Computed values

With DFT-PBEsol, we obtain for MgZn3S3Te (#156) (uniaxial [11-20] strain of +3%, laterally clamped) a lowest optical phonon at the zone centre (negative if imaginary) of 42.89 cm⁻¹.
With revPBE, we obtain for HfZr2O6 (C2) a lowest optical phonon at the zone centre (negative if imaginary) of 19.06 cm⁻¹.
With PET-OMAD-S (machine-learned potential), we obtain for AlBNAs (#160) a lowest optical phonon at the zone centre (negative if imaginary) of 150.8 cm⁻¹.
Calculations on ordered Cd0.5Hg0.5S (#156) with DFT (LDA) yield a lowest optical phonon at the zone centre (negative if imaginary) of 29.08 cm⁻¹.
Calculations on aluminum tantalum oxide (Al3TaO7) (#20) with DFT-PBEsol yield a lowest optical phonon at the zone centre (negative if imaginary) of -266.1 cm⁻¹.
With PET-OMat-S (machine-learned potential), we obtain for Hg3SnS2Te2 (P4/mmm) a lowest optical phonon at the zone centre (negative if imaginary) of -122.6 cm⁻¹.
With DFT-PBEsol, we obtain for yttrium scandium aluminum nitride (Y2ScAlN4) (#160) a lowest optical phonon at the zone centre (negative if imaginary) of 117.0 cm⁻¹.
With Tersoff (force field), we obtain for zinc blende Si0.5Ge0.5 (#216) ((001)-plane biaxial strain: -1%) a lowest optical phonon at the zone centre (negative if imaginary) of 447.5 cm⁻¹.